Simulation summary

At the DFT (r2SCAN) level, In2Al5P3As4 (space group R3m) (-4.5% uniaxial strain along [0001]) shows an E_strain of 20.22 meV per atom and a tension-positive uniaxial stress of -6.093 GPa.
According to AM05, beta1-Cu3Al (space group Fm-3m) (+2% uniaxial strain along [001]) (remark: doubtful: the k-mesh, or the interpolation on it, may be too coarse) has an E_strain of 1.067 meV per atom and a tension-positive uniaxial stress of 0.730 GPa.
According to AM05, In2BP3 (space group I-4m2) (-1.2% biaxial strain in the (001) plane) has an E_strain of 2.383 meV per atom and an average of the two in-plane principal stresses (tension taken as positive) of -1.573 GPa.
At the DFT-PBEsol level, MgZn3Se2Te2 (space group P3m1) (-3.6% biaxial strain in the (0001) plane) shows an E_strain of 21.99 meV per atom and an average of the two in-plane principal stresses (tension taken as positive) of -3.928 GPa.
According to DFT-PBEsol, gold gallium telluride (AuGaTe2) (space group I-42d) (+2.4% uniaxial strain along [110]) has an E_strain of 3.046 meV per atom and a tension-positive uniaxial stress of 1.373 GPa.
At the DFT-PBEsol level, Zn2PBr (space group I-42d) (-1% uniaxial strain along [001]) shows an E_strain of 0.308 meV per atom and a tension-positive uniaxial stress of -0.426 GPa.
According to MACE-MPA-0 (machine-learned potential), NiAs-type MgTe (-3% biaxial strain in the (11-20) plane) has an E_strain of 14.36 meV per atom and an average of the two in-plane principal stresses (tension taken as positive) of -2.928 GPa.
According to r2SCAN+SOC, bismuth selenide (Bi2Se3) (space group P21/m) (-3% biaxial strain in the (100) plane) has an E_strain of 10.85 meV per atom and an average of the two in-plane principal stresses (tension taken as positive) of -1.810 GPa.
According to DFT-PBEsol, Ca4PCl5 (space group C2/m) (+2% uniaxial strain along [100], other dimensions held) has an E_strain of 2.114 meV per atom and a tension-positive uniaxial stress of 1.216 GPa.
At the PET-OMat-S (machine-learned potential) level, indium aluminum nitride (InAl2N3) (space group P-3m1) (+1.6% uniaxial strain along [11-20], other dimensions held) shows an E_strain of 3.349 meV per atom and a tension-positive uniaxial stress of 6.753 GPa.
According to SevenNet-l3i5 (machine-learned potential), CdPb2S3 (space group Immm) (+1.6% biaxial strain in the (001) plane, other dimensions held) has an E_strain of 5.142 meV per atom and an average of the two in-plane principal stresses (tension taken as positive) of 1.992 GPa.
At the DFT (r2SCAN) level, scandium indium aluminum nitride (ScInAlN3) (space group P3m1) (-2.25% uniaxial strain along [1-100]) shows an E_strain of 6.360 meV per atom and a tension-positive uniaxial stress of -8.337 GPa.
At the rVV10 level, SnGeSeTe (space group P21/m) (+1% uniaxial strain along [010]) shows an E_strain of 0.357 meV per atom and a tension-positive uniaxial stress of 0.402 GPa.
At the DFT (LDA) level, sodium lithium tantalum sulfide (Na2LiTaS4) (space group P-42m) (+2% uniaxial strain along [100], other dimensions held) shows an E_strain of 0.837 meV per atom and a tension-positive uniaxial stress of 0.533 GPa.
At the DFT (r2SCAN) level, CsRb2At3 (space group P-3m1) (+0.5% biaxial strain in the (0001) plane) shows an E_strain of 0.089 meV per atom and an average of the two in-plane principal stresses (tension taken as positive) of 0.051 GPa.
According to DFT-PBEsol, hexagonal La2O3 (+3% uniaxial strain along [11-20], other dimensions held) has an E_strain of 9.107 meV per atom and a tension-positive uniaxial stress of 5.910 GPa.
According to DFT-PBEsol, Ag3NbS2TeSe (space group Cm) (-1% biaxial strain in the (001) plane) has an E_strain of 1.204 meV per atom and an average of the two in-plane principal stresses (tension taken as positive) of -0.713 GPa.
According to DFT-PBEsol, Cs2SnCl2I2 (space group I4/mmm) (+1.6% biaxial strain in the (100) plane, other dimensions held) has an E_strain of 2.126 meV per atom and an average of the two in-plane principal stresses (tension taken as positive) of 0.535 GPa.
According to DFT (LDA), InGaB2N4 (space group Amm2) (+2.4% uniaxial strain along [010]) has an E_strain of 5.134 meV per atom and a tension-positive uniaxial stress of 7.904 GPa.
According to PET-OMat-S (machine-learned potential), Nb4AsP3 (space group C2) (+1.5% biaxial strain in the (001) plane, other dimensions held) has an E_strain of 9.749 meV per atom and an average of the two in-plane principal stresses (tension taken as positive) of 6.035 GPa.
At the PET-OMAD-S (machine-learned potential) level, Hf6CNO (space group P312) (-3% uniaxial strain along [1-100]) shows an E_strain of 11.27 meV per atom and a tension-positive uniaxial stress of -7.986 GPa.
At the DFT-PBEsol level, magnesium zinc selenide (MgZnSe2) (space group R3m) (+3% biaxial strain in the (0001) plane) shows an E_strain of 12.81 meV per atom and an average of the two in-plane principal stresses (tension taken as positive) of 2.789 GPa.
According to MS0, Zn4SSe2Te (space group Pmm2) (+3.6% shear strain between [100] and [010]) has an E_strain of 2.899 meV per atom and a τ of 0.839 GPa.
At the TM level, rocksalt CdS (+3% biaxial strain in the (111) plane, other dimensions held) shows an E_strain of 18.29 meV per atom and an average of the two in-plane principal stresses (tension taken as positive) of 4.951 GPa.
According to DFT (r2SCAN), B1 PbSe (-1.2% uniaxial strain along [111]) has an E_strain of 0.645 meV per atom and a tension-positive uniaxial stress of -0.577 GPa.
According to PET-OMat-S (machine-learned potential), lanthanum titanium oxide (La4Ti3O12) (space group R-3) (+1.2% biaxial strain in the (11-20) plane) has an E_strain of 2.847 meV per atom and an average of the two in-plane principal stresses (tension taken as positive) of 2.926 GPa.
At the SG4 level, lithium strontium phosphide (LiSrP) (space group P-6m2) (-1.2% biaxial strain in the (11-20) plane) shows an E_strain of 2.353 meV per atom and an average of the two in-plane principal stresses (tension taken as positive) of -1.359 GPa.
According to WC, GeSi3 (space group P-4m2) (-1.5% biaxial strain in the (001) plane) has an E_strain of 4.854 meV per atom and an average of the two in-plane principal stresses (tension taken as positive) of -2.524 GPa.
According to DFT (LDA), CdZn3Se3Te (space group Cm) (-1.5% uniaxial strain along [001]) has an E_strain of 1.086 meV per atom and a tension-positive uniaxial stress of -0.947 GPa.
At the PET-MAD-S 1.6 (machine-learned potential) level, Tl2H2I3Br (space group Fmm2) (-1% biaxial strain in the (001) plane) shows an E_strain of 0.605 meV per atom and an average of the two in-plane principal stresses (tension taken as positive) of -0.305 GPa.
At the PET-OMat-S+D3(BJ) (machine-learned potential) level, tetradymite-type Bi2Se2Te (-0.75% biaxial strain in the (0001) plane) shows an E_strain of 0.582 meV per atom and an average of the two in-plane principal stresses (tension taken as positive) of -0.431 GPa.
According to MACE-MPA-0 (machine-learned potential), strontium aluminum telluride (SrAl2Te4) (space group I422) (-2.25% biaxial strain in the (001) plane, other dimensions held) has an E_strain of 5.844 meV per atom and an average of the two in-plane principal stresses (tension taken as positive) of -1.294 GPa.